Computed values

r2SCAN0 gives AsSI (P3m1) (on the lattice of SbSI) a calculated Eg^dir of 2.943 eV.

HSE06 predicts that Rb5CuO2Te (P4/mmm) has a calculated energy gap of 2.1 eV.

r2SCAN+SOC predicts that CdMg3SeTe3 (Amm2) has a formation energy of -1.0 eV atom⁻¹.

SevenNet-0 (machine-learned potential) gives tetragonal DyIrSi3 (I4mm) an atomic volume of 17 Å³ per atom.

r2SCAN predicts that KRbO (P4/nmm) (remark: without LO-TO splitting) has a top zone-centre optical mode of 351 cm-1.

r2SCAN gives tetragonal BaSrW2O8 (I-4m2) an atomic volume of 18 Å³ per atom.

PBEsol predicts that trigonal Nb2TiSiC4 (P3m1) has an elastic tensor component C33 of 187.2 GPa, an elastic tensor component C44 of 59.10 GPa, a Voigt-Reuss-Hill Poisson ratio ν_VRH of 0.381, a vL (polycrystal) of 7.073 km/s, a vt (polycrystal) of 3.107 km/s and an elastic Debye temperature θD of 447.7 K.

r2SCAN+rVV10 gives cubic HfTiMoZn (F-43m) a formation energy of -0.1 eV atom⁻¹.